Computed values

formula	system	method	remark	result
near-interface N vacancy in Si₄O₅N₂/Si(001)	d = 3.7 Å into a-Si₄O₅N₂ from interface 2, 3 Si nearest neighbors, E_F − E_V(Si) = 0, N₂-molecule chemical potential	DFT-HSE06	one site in one model; the defect moves or rebonds away from this site; not checked against measurements	formation energy (charge +1) 3.15 eV
gaseous SiMe2(NEt2)	name: (diethylamido)dimethylsilicon	binary-encounter-Bethe (BEB) theory on Hartree-Fock orbitals with an ωB97M-V threshold	not checked against measurements	total electron-impact ionization cross section at 8 eV 0.416 Å²; total electron-impact ionization cross section at 10 eV 0.872 Å²; total electron-impact ionization cross section at 12 eV 1.45 Å²; total electron-impact ionization cross section at 15 eV 3.09 Å²; total electron-impact ionization cross section at 20 eV 7.94 Å²; total electron-impact ionization cross section at 30 eV 15.1 Å²
yttrium–palladium neutral-atom pair in isolation	lowest of the calculated electronic states	scalar-relativistic r2SCAN	-	energy of the next electron configuration found above the lowest (2.2 Å apart) 0.43 eV
gas-phase oxidative addition NbCp(CO)3 + NH3 → NbH(NH2)Cp(CO)3	-	transition-state theory with Eckart tunneling on r2SCAN-D4//ωB97X-D3(BJ)	the same calculation in ωB97M-V missed its lab check on rates; may be far slower at low pressure	log10 of the rate constant in cm³ molecule⁻¹ s⁻¹ (100 °C, high-pressure limit) -16.4; log10 of the rate constant in cm³ molecule⁻¹ s⁻¹ (200 °C, high-pressure limit) -15.9; log10 of the rate constant in cm³ molecule⁻¹ s⁻¹ (300 °C, high-pressure limit) -15.5; log10 of the rate constant in cm³ molecule⁻¹ s⁻¹ (400 °C, high-pressure limit) -15.1
H diffusing outward at the Mo(110) surface	H coverage 1.8 atoms/nm², from the most stable site at 2.15–4.3 Å depth to the most stable subsurface site up to 2.15 Å deep, tunneling neglected	RPBE + harmonic transition-state theory on rescaled rev-vdW-DF2 geometries and vibrations	-	log10 of the rate constant in s⁻¹ (200 °C) 9.6; log10 of the rate constant in s⁻¹ (300 °C) 10.3; log10 of the rate constant in s⁻¹ (400 °C) 10.8
reaction Ru(cyclo[C(CH2)CHCHCHCH])(MeCp)* → Ru(MeCp)* + cyclo[C(CH2)CHCHCHCH]* on Ru(0001)	-	harmonic transition-state theory on optB88-vdW//rev-vdW-DF2	the same calculation in rev-vdW-DF2 missed its lab check on barriers	log10 of the forward rate constant in s⁻¹ (200 °C) 13.0; log10 of the forward rate constant in s⁻¹ (300 °C) 13.1; log10 of the forward rate constant in s⁻¹ (400 °C) 13.1; log10 of the backward rate constant in s⁻¹ (300 °C, per site at unit coverages) 4.0
MoO2Cl2 adsorbed on hydroxylated wurtzite ZnO(0001), with 5.6 bridging OH per nm²	coverage 0.92 per nm², intact	rev-vdW-DF2//r2SCAN+rVV10	not checked against measurements; partly dissociated, with a bond stretched by over 18%; the slab has an unscreened polarization field; a bond of the surface opens	adsorption energy (negative if bound) -3.20 eV
electron-induced heterolytic cleavage of gas-phase Mn(OH) into the Mn cation and the OH anion	-	PBE0-D3(BJ)//ωB97X-D3(BJ)	not checked against measurements	thermochemical threshold energy at 0 K 8.99 eV
adsorbed gold cluster of 4 atoms on clean TiN(100)	most stable configuration found, no reaction with the surface	DFT-PBEsol	the same calculation in r2SCAN+rVV10 missed its lab check; a larger cell may hold a lower, longer shape	binding energy per atom against isolated adatoms (positive if bound) 0.32 eV; energy to detach one atom as an isolated adatom 0.71 eV; energy per atom relative to the bulk metal 0.83 eV; binding energy per atom against free atoms (positive if bound) 2.90 eV; energy to split into adsorbed clusters of 2 and 2 atoms 1.00 eV
the 180° domain wall on (10-10) in wurtzite CuBr	the zigzag inversion boundary IDB*, at +3% biaxial strain across the polar axis	r2SCAN+rVV10	not checked against measurements	wall energy 18.6 mJ/m²; barrier for the whole wall to move one step 46.4 mJ/m²; change in polarization across the wall 53.6 μC/cm²
hydroxylated monoclinic ZrO₂(001) with 7.5 bridging OH/nm²	reaction O-H* + AlEt3 → O-AlEt2* + C2H6 (first ligand exchange), in-plane supercell area 1.07 nm²	r2SCAN+rVV10	-	H-C distance at the transition state (a bond that the reaction forms) 1.38 Å; Al-O distance at the transition state (a bond that the reaction forms) 1.81 Å; O-H distance at the transition state (a bond that the reaction breaks) 1.24 Å; Al-C distance at the transition state (a bond that the reaction breaks) 2.17 Å; lower bound on the transition state's imaginary frequency 1006 cm-1
amorphous phase of In-Ga-Zn-O with 1:2:1 cation stoichiometry	O atom (bonded to 2 In and 1 Ga; to 3 In and 1 Ga without the defect; 2.20 Å from the defect) at an O vacancy (charge +2; the missing O was bonded to 3 In; nearest metals In at 2.3 Å, In at 2.5 Å, In at 2.7 Å, Ga at 3.3 Å and Ga at 3.9 Å)	HSE06 on r2SCAN geometries	such values missed their lab check; a learned potential made the glass	quadrupole coupling C_Q of ¹⁷O 5.87 MHz
amorphous In-Ga-Zn oxide (In:Ga:Zn = 3:1:1)	O atom (bonded to 1 In, 1 Ga and 1 Zn; 3.13 Å from the defect) at interstitial H (charge -1; as H on metal; nearest metals Zn at 1.7 Å, In at 1.9 Å, In at 3.0 Å, In at 3.3 Å and Ga at 3.4 Å)	LAK on r2SCAN geometries	such values missed their lab check; a learned potential made the glass; usually not the lowest form at this charge	quadrupole coupling C_Q of ¹⁷O -3.01 MHz
gaseous VCl2	name: vanadium dichloride	CCSD(T)//ωB97X-D3(BJ)	not checked against measurements	vertical ionization energy 9.46 eV; adiabatic ionization energy 9.09 eV; vertical electron affinity 1.29 eV; adiabatic electron affinity 1.42 eV; anion vertical detachment energy 1.73 eV
sapphire (alumina)	Coᵢ, total magnetic moment 2 μB for q = +1 and 1 μB for q = 0	DD-r2SCAN	one charge is never the lowest (negative U)	transition level above valence band (+1/0) 9.13 eV; transition level below conduction band (+1/0) 1.02 eV
CpH adsorbed on bare CoSi2(111), ending in a Si-Co-Si trilayer	molecular adsorbate, areal density 0.91 nm⁻²	r2SCAN+rVV10	-	net Bader charge on the adsorbate -1.23 e; work function change on adsorption -0.91 eV
H-terminated Si(001)-(2×1) except at the reaction site	reaction SiH3* + H* → SiH2* + H2(g) (elimination from an adsorbed fragment; the group's H leaves with the other site's H) at the two atoms of one dimer (Ge-SiH3 and Ge-H), in-plane supercell area 2.36 nm²	r2SCAN+rVV10	not checked against measurements; a spin crossing wasn't calculated; a structure isn't fully relaxed; the path's product lies well above the lowest	reverse barrier (from the adsorbed products) 0.10 eV
alpha-NbPt₃	crystal structure from r2SCAN, cell edges a, c, b in order of increasing length	r2SCAN + Boltzmann transport with a constant mean free path	this method missed its lab check; so anisotropic that a polycrystal's value can lie far from the mean	apparent carrier density from the size of the mean Hall coefficient at 295 K 2.06 ×10²² cm⁻³; Hall mobility at 295 K per nm of mean free path 2.03 cm²/(V s)
H-terminated Si(001)-(2×1) with one subsurface As atom directly below the reaction site	reaction H* + H* → H2(g) (recombinative desorption) at the two atoms of one dimer (Si-H and Si-H), in-plane supercell area 2.36 nm²	r2SCAN+rVV10	not checked against measurements; its electronic state is in doubt	reaction energy (to the separated products) 1.30 eV; reaction energy (to the adsorbed products, before desorption) 1.27 eV; desorption energy of the gaseous product 0.03 eV
(2×1) Si(100) with H on every dimer atom, one each	etch step (*Ge)(*Si)(*SiH)SiH + H(g) → (*Si)(*SiH)SiH2 + *Ge• (H• breaking the Si-Ge back bond, from the Si side; Ge in place of one of the site's Si neighbours), 1.18 nm² slab cell	r2SCAN+rVV10	not checked against measurements	reaction energy (from the separated reactants to the product) -1.13 eV
the aqueous cleavage of the Si-O bond of Si(OSiH3)2(CH3)-OSiH3 (a cluster model of a low-k organosilicate) by H3PO4 with H3O⁺	3 further explicit waters, etchant at 1 mol/L, its parts already together, direct path with no adduct	r2SCAN-D4/SMD//B3LYP-D4	this method missed its lab check	Gibbs energy of the reactant complex relative to the separated reactants (25 °C) 24.3 kJ/mol; Gibbs energy of the transition state relative to the separated reactants (Si-O forms, Si-O breaks and 2 H transfers, 25 °C) 71.2 kJ/mol; Gibbs energy of the product complex relative to the separated reactants (25 °C) 27.1 kJ/mol
the gas-phase reaction Hf(CH3O)(MeCp)2(CH3) + SiH3OH → Hf(OSiH3)(CH3O)(MeCp)(CH3) + MeCpH	second reactant: a molecular model of a lone silanol, in its smallest model; surface modeled: silica; MeCpH: 1-methylcyclopentadiene	r2SCAN-D4//ωB97X-D3(BJ)	not checked against measurements	activation enthalpy at 298 K (from separated reactants, singlet path) 32.1 kJ/mol
borophosphosilicate glass with three B and two P to 14 Si (modelled as Si28B6P4O75)	reaction Si-O + H2O → Si-OH + H-O of one molecule with one Si-O bond, at one 1.66 Å bond picked for a low transition state, with the attacked Si bonded to 4 O, and the leaving O to 1 P and 1 Si at an angle of 123° to the bond	r2SCAN+rVV10	the glass is a bond-switching model; other bonds change too; the molecule splits at another bond first	zero-point correction to the reaction energy (from the free gas and the empty glass) 0.10 eV
polar o-Hf₀.₅Zr₀.₅O₂ with 6.25% of the cations replaced by Sc and 1.56% of the O sites left vacant as compensation	(111) film, 0% biaxial strain, Hf₁₅Zr₁₅Sc₂O₆₃ SQS cell, homogeneous polarization switching via the tetragonal phase	DFT-r2SCAN	the same calculation in r2SCAN+rVV10 missed its lab check; real films switch at far lower fields	intrinsic coercive field from the path's steepest slope (forward) 11.8 MV/cm; intrinsic coercive field from the path's steepest slope (backward) 11.0 MV/cm